DFT results

| compound | system | functional | remark | ECoN(Ba) | maximum displacement of barium atoms from their ideal sites [angstrom] | avg. bond distance for Hf [angstrom] | shortest nearest-neighbour bond length at Hf sites [angstrom] | ECoN(Hf) | maximum displacement of hafnium atoms from their ideal sites [angstrom] |
|---|---|---|---|---|---|---|---|---|---|
| perovskite SrTiO3:Ba,Hf (6 Ba_Sr + 6 Hf_Ti per 8 f.u.) | Cm (No. 8), one SQS, σ_ij = 0 | r2SCAN+rVV10 | not checked against measurements | 11.5 | 0.09 | 2.074 | 2.037 | 6 | 0.04 |